First-principles data

According to ωB97M-V/SMD//B3LYP-D4 with no outer waters, [MoCl<sub>2</sub>(OH)(H<sub>2</sub>O)<sub>3</sub>] (solvent: water) (geometry: octahedral, multiplicity: 4) has a HOMO energy of -8.005 eV, a LUMO energy (may be a diffuse state) of 0.485 eV, a continuum solvation energy of -175.7 kJ/mol and a dipole moment of 10.51 D. According to ωB97M-V/SMD//B3LYP-D4 with no outer waters, aqueous [Zr(H2O)8]⁴⁺ (square antiprismatic, singlet) has a HOMO energy of -13.255 eV, a LUMO energy (may be a diffuse state) of -0.400 eV, a continuum solvation energy of -3209.0 kJ/mol and a dipole moment (about the center of mass) of 5.75 D. At the ωB97M-V/SMD//B3LYP-D4 with no outer waters level, [SnCl<sub>3</sub>(OH)<sub>2</sub>(H<sub>2</sub>O)]- (solvent: water) (geometry: octahedral, multiplicity: 1) shows a HOMO energy of -10.240 eV, a LUMO energy (may be a diffuse state) of -0.028 eV, a continuum solvation energy of -263.6 kJ/mol and a dipole moment (about the center of mass) of 7.49 D. At the ωB97M-V/SMD//B3LYP-D4 with no outer waters level, aqueous-phase HNCS (singlet, protonated at N; ligand, in any protonation state: thiocyanate) shows a HOMO energy of -9.593 eV, a LUMO energy (may be a diffuse state) of 0.983 eV, a continuum solvation energy of -6.9 kJ/mol and a dipole moment of 3.22 D. At the ωB97M-V/SMD//B3LYP-D4 with no outer waters level, [Pb(HO<sub>2</sub>)(OH)(H<sub>2</sub>O)<sub>2</sub>] (solvent: water) (distorted seesaw, singlet, ligand bound by 1 O, protonated at O; ligand, in any protonation state: peroxide) shows a HOMO energy of -8.841 eV, a LUMO energy (may be a diffuse state) of 0.762 eV, a continuum solvation energy of -156.3 kJ/mol and a dipole moment of 10.59 D. According to ωB97M-V/SMD//B3LYP-D4 with no outer waters, [Ni(C<sub>2</sub>O<sub>4</sub>)(H<sub>2</sub>O)<sub>4</sub>] (solvent: water) (octahedral, triplet, ligand bound by 2 carboxyl O; ligand, in any protonation state: oxalate) has a HOMO energy of -9.578 eV, a LUMO energy (may be a diffuse state) of 0.570 eV, a continuum solvation energy of -300.3 kJ/mol and a dipole moment of 22.74 D. According to ωB97M-V/SMD//B3LYP-D4 with no outer waters, [Co(C<sub>6</sub>H<sub>4</sub>N<sub>3</sub>)(H<sub>2</sub>O)<sub>5</sub>]²⁺ in aqueous solution (octahedral, quintet, ligand bound by 1 ring N; ligand, in any protonation state: benzotriazole) (remark: a ligand is largely a radical, so the oxidation state is only formal) has a HOMO energy of -9.886 eV, a LUMO energy (may be a diffuse state) of -3.540 eV, a continuum solvation energy of -773.1 kJ/mol and a dipole moment (about the center of mass) of 7.19 D. At the ωB97M-V/SMD//B3LYP-D4 with no outer waters level, [Fe(NO<sub>3</sub>)<sub>3</sub>(H<sub>2</sub>O)<sub>2</sub>] (solvent: water) (pentagonal bipyramidal, sextet, ligand bound by 5 O; ligand, in any protonation state: nitrate) shows a HOMO energy of -11.018 eV, a LUMO energy (may be a diffuse state) of -2.152 eV, a continuum solvation energy of -105.9 kJ/mol and a dipole moment of 13.48 D. At the ωB97M-V/SMD//B3LYP-D4 with no outer waters level, the aqueous species SiO(C<sub>6</sub>H<sub>4</sub>O<sub>2</sub>)(OH)<sub>2</sub>²⁻ (tetrahedral, singlet, ligand bound by 1 phenolic O; ligand, in any protonation state: catecholate) shows a HOMO energy of -7.326 eV, a LUMO energy (may be a diffuse state) of 0.943 eV, a continuum solvation energy of -833.0 kJ/mol and a dipole moment (about the center of mass) of 14.10 D. At the ωB97M-V/SMD//B3LYP-D4 with no outer waters level, [Ir(OH)<sub>4</sub>(H<sub>2</sub>O)<sub>2</sub>]- (solvent: water) (geometry: octahedral, multiplicity: 1) shows a HOMO energy of -7.736 eV, a LUMO energy (may be a diffuse state) of 0.775 eV, a continuum solvation energy of -380.1 kJ/mol and a dipole moment (about the center of mass) of 6.21 D. At the ωB97M-V/SMD//B3LYP-D4 with no outer waters level, [Sn(H<sub>3</sub>SiO<sub>4</sub>)(OH)<sub>3</sub>(H<sub>2</sub>O)<sub>2</sub>] (solvent: water) (distorted octahedral, singlet, ligand bound by 1 O, protonated at O ×3; ligand, in any protonation state: silicate) shows a HOMO energy of -10.896 eV, a LUMO energy (may be a diffuse state) of 0.203 eV, a continuum solvation energy of -180.5 kJ/mol and a dipole moment of 9.44 D. According to ωB97M-V/SMD//B3LYP-D4 with no outer waters, the aqueous species [Hf(H<sub>2</sub>O)<sub>8</sub>]^4+ (square antiprismatic, singlet) has a HOMO energy of -13.259 eV, a LUMO energy (may be a diffuse state) of 0.146 eV, a continuum solvation energy of -3218.9 kJ/mol and a dipole moment (about the center of mass) of 3.42 D.